[PET-MAD-S 1.6 (machine-learned potential)] AgCuZnSiSe4 (space group I-4), +0.5% biaxial strain in the (100) plane (remark: without LO-TO splitting): highest phonon wavenumber at q = 0 (without LO–TO splitting) = 391 cm^-1